zinc blende boron nitride, point defect Ni_i, under the most favourable growth conditions for the dopant, Δμ_Ni = 0 eV relative to the elemental phase / r²SCAN with HSE06 band edges (remark: a lower state may be missing; an unsure finite-size correction; not checked against measurements) / ΔE_f(q = +3) with the Fermi energy at the VBM 9.22 eV / ΔE_f(q = +2) with the Fermi energy at the VBM 8.75 eV
ordered In0.75Al0.25As (P-43m, No. 215), point defect Ni_Al, atomically ordered alloy, growth limit most favourable to defect formation, nickel and aluminum chemical potentials of -0.38 and -0.96 eV, respectively, measured from the elements / r²SCAN+rVV10 with HSE06 band edges (remark: not converged with the cell's size; not checked against measurements) / ΔE_f(q = +1) with the Fermi energy at the VBM 1.80 eV
beta-Ga2O3 (C2/m), As on O's site, on the 4i site with 3 Ga neighbours at a mean 1.87 Å, in the growth that favours it most, with chemical potentials relative to the elements of 0 eV for As and -2.88 eV for O / r²SCAN with HSE06 band edges + a polaron self-interaction correction (remark: not checked against measurements) / ΔE_f(q = 0) with the Fermi energy at the VBM 4.12 eV
CaF2 (Fm-3m), Ti on Ca's site, in the growth that favours it most, with chemical potentials relative to the elements of -0.19 eV for Ti and -3.08 eV for Ca / r²SCAN with HSE06 band edges (remark: not checked against measurements) / ΔE_f(q = +2) with the Fermi energy at the VBM -9.41 eV / ΔE_f(q = +1) with the Fermi energy at the VBM -5.63 eV / ΔE_f(q = 0) with the Fermi energy at the VBM 0.23 eV / ΔE_f(q = -1) with the Fermi energy at the VBM 9.55 eV / ΔE_f(q = -2) with the Fermi energy at the VBM 18.58 eV / formation energy ΔE_f with the Fermi level at the center of the bandgap -0.91 eV
α-silicon nitride, point defect As_i, under the most favourable growth conditions for the dopant, Δμ_As = 0 eV relative to the elemental phase / r²SCAN with HSE06 band edges (remark: a lower state may be missing; an unsure finite-size correction; not checked against measurements) / ΔE_f(q = +3) with the Fermi energy at the VBM 0.00 eV / ΔE_f(q = -4) with the Fermi energy at the VBM 26.12 eV / ΔE_f(q = -5) with the Fermi energy at the VBM 32.53 eV
ZnInGaO4 (indium gallium zinc oxide) (R3m, No. 160), point defect Na_Zn, under the most favourable growth conditions for the dopant, Δμ_Na = -2.34 eV and Δμ_Zn = -2.18 eV relative to the elemental phases / r²SCAN with HSE06 band edges + a polaron self-interaction correction (remark: not checked against measurements) / ΔE_f(q = 0) with the Fermi energy at the VBM 2.39 eV
wurtzite gallium(III) nitride (P6_3mc, No. 186), point defect Zn_i, under the most favourable growth conditions for the dopant, Δμ_Zn = 0 eV relative to the elemental phase / r²SCAN with HSE06 band edges (remark: a lower state may be missing; not checked against measurements) / ΔE_f(q = +2) with the Fermi energy at the VBM 1.00 eV / ΔE_f(q = 0) with the Fermi energy at the VBM 7.16 eV / formation energy ΔE_f with the Fermi level at the center of the bandgap 4.21 eV
cubic yttria, point defect F_i, under the most favourable growth conditions for the dopant, Δμ_F = -3.5 eV relative to the elemental phase / r²SCAN with HSE06 band edges (remark: a lower state may be missing; not checked against measurements) / ΔE_f(q = -1) with the Fermi energy at the VBM 2.65 eV / formation energy ΔE_f with the Fermi level at the center of the bandgap -0.17 eV
ordered Ge0.25Si0.75 (P-4m2, No. 115), point defect Ni_i, chemically ordered alloy, growth conditions giving the lowest formation energy, Δμ(Ni) = -1.05 eV with respect to elemental Ni / r²SCAN with HSE06 band edges (remark: a lower state may be missing; the defect may not keep this charge in a larger cell; not checked against measurements) / ΔE_f(q = +2) with the Fermi energy at the VBM 2.43 eV / ΔE_f(q = +1) with the Fermi energy at the VBM 2.01 eV / ΔE_f(q = -1) with the Fermi energy at the VBM 3.30 eV
indium(III) antimonide-I, point defect Cr_In, under the most favourable growth conditions for the dopant, Δμ_Cr = -0.3 eV and Δμ_In = -0.41 eV relative to the elemental phases / r²SCAN+rVV10 with HSE06 band edges (remark: an unsure finite-size correction; a lower state may be missing; the defect may not keep this charge in a larger cell; not checked against measurements) / ΔE_f(q = +1) with the Fermi energy at the VBM 1.75 eV
alpha-arsenic tritelluride, point defect Mg_i, under the most favourable growth conditions for the dopant, Δμ_Mg = -2.12 eV relative to the elemental phase / r²SCAN+rVV10 with HSE06 band edges (remark: a lower state may be missing; the guest may have taken a host atom's site; not checked against measurements) / ΔE_f(q = 0) with the Fermi energy at the VBM 1.85 eV
zinc blende boron arsenide, point defect In_B, under the most favourable growth conditions for the dopant, Δμ_In = -0.78 eV and Δμ_B = -0.24 eV relative to the elemental phases / r²SCAN with HSE06 band edges (remark: not converged with the cell's size; not checked against measurements) / ΔE_f(q = 0) with the Fermi energy at the VBM 3.58 eV / formation energy ΔE_f with the Fermi level at the center of the bandgap 3.58 eV
wurtzite ZnO (P63mc), La on Zn's site, in the growth that favours it most, with chemical potentials relative to the elements of -4.26 eV for La and 0 eV for Zn / r²SCAN with HSE06 band edges (remark: not converged with the cell's size; not checked against measurements) / ΔE_f(q = +1) with the Fermi energy at the VBM -1.31 eV / formation energy ΔE_f with the Fermi level at the center of the bandgap -0.04 eV
CuAu-ordered Ga0.5Al0.5As (P-4m2, No. 115), point defect Ar_i, chemically ordered alloy, growth conditions giving the lowest formation energy, Δμ(Ar) = 0 eV with respect to elemental Ar / r²SCAN with HSE06 band edges (remark: a lower state may be missing; not checked against measurements) / ΔE_f(q = 0) with the Fermi energy at the VBM 4.69 eV / formation energy ΔE_f with the Fermi level at the center of the bandgap 4.69 eV
zinc-blende GeSi (F-43m), interstitial Co, in the growth that favours it most, with chemical potentials relative to the elements of -1.23 eV for Co / r²SCAN with HSE06 band edges (remark: a lower state may be missing; the defect may not keep this charge in a larger cell; not checked against measurements) / ΔE_f(q = -2) with the Fermi energy at the VBM 5.91 eV
HfO2 (Pca21), La on Hf's site, in the growth that favours it most, with chemical potentials relative to the elements of -8.14 eV for La and -9.15 eV for Hf / r²SCAN with HSE06 band edges + a polaron self-interaction correction (remark: not checked against measurements) / ΔE_f(q = 0) with the Fermi energy at the VBM 3.03 eV
wurtzite aluminum nitride (P6_3mc, No. 186), point defect Pd_Al, μ_i = μ_i(pure element) for every species / HSE06 hybrid DFT (remark: a hybrid suits this metal reservoir poorly; not checked against measurements) / ΔE_f(q = -2) with the Fermi energy at the VBM 13.29 eV / ΔE_f(q = -3) with the Fermi energy at the VBM 17.66 eV
wurtzite cadmium selenide, point defect Sb_Cd, under the most favourable growth conditions for the dopant, Δμ_Sb = 0 eV and Δμ_Cd = -0.97 eV relative to the elemental phases / r²SCAN+rVV10 with HSE06 band edges (remark: the defect may not keep this charge in a larger cell; an unsure finite-size correction; not checked against measurements) / ΔE_f(q = +3) with the Fermi energy at the VBM 0.07 eV
sinoite (disilicon dinitride oxide), point defect C_Si, under the most favourable growth conditions for the dopant, Δμ_C = 0 eV and Δμ_Si = -1.69 eV relative to the elemental phases / r²SCAN with HSE06 band edges (remark: not checked against measurements) / ΔE_f(q = 0) with the Fermi energy at the VBM 4.53 eV / ΔE_f(q = -1) with the Fermi energy at the VBM 9.88 eV / formation energy ΔE_f with the Fermi level at the center of the bandgap 4.53 eV
tetragonal BTO (P4mm, No. 99), point defect Mo_Ti, under the most favourable growth conditions for the dopant, Δμ_Mo = 0 eV and Δμ_Ti = -3.85 eV relative to the elemental phases / r²SCAN with HSE06 band edges (remark: the perfect host is probably unstable at 0 K; not checked against measurements) / ΔE_f(q = +2) with the Fermi energy at the VBM -5.15 eV / ΔE_f(q = 0) with the Fermi energy at the VBM 0.11 eV / ΔE_f(q = -1) with the Fermi energy at the VBM 2.82 eV / formation energy ΔE_f with the Fermi level at the center of the bandgap -1.84 eV
3R-molybdenum disulphide (R3m, No. 160), point defect Ru_i, μ_i = μ_i(pure element) for every species / HSE06 hybrid DFT (remark: a lower state may be missing; a hybrid suits this metal reservoir poorly; not checked against measurements) / ΔE_f(q = -2) with the Fermi energy at the VBM 4.59 eV
bixbyite indium(III) oxide, point defect Ti_i, under the most favourable growth conditions for the dopant, Δμ_Ti = -3.86 eV relative to the elemental phase / r²SCAN with HSE06 band edges + a polaron self-interaction correction (remark: a lower state may be missing; not checked against measurements) / ΔE_f(q = +3) with the Fermi energy at the VBM -4.70 eV
ordered Hf0.5Zr0.5O2 (P-1, No. 2), point defect Na_Hf, atomically ordered alloy, growth limit most favourable to defect formation, sodium and hafnium chemical potentials of -2.29 and -9.21 eV, respectively, measured from the elements / r²SCAN with HSE06 band edges (remark: not checked against measurements) / ΔE_f(q = -1) with the Fermi energy at the VBM 5.99 eV / ΔE_f(q = -3) with the Fermi energy at the VBM 8.95 eV / formation energy ΔE_f with the Fermi level at the center of the bandgap 0.89 eV
tetragonal germania, point defect Mg_Ge, under the most favourable growth conditions for the dopant, Δμ_Mg = -5.21 eV and Δμ_Ge = -3.25 eV relative to the elemental phases / r²SCAN with HSE06 band edges (remark: not checked against measurements) / ΔE_f(q = -2) with the Fermi energy at the VBM 5.96 eV / formation energy ΔE_f with the Fermi level at the center of the bandgap 2.21 eV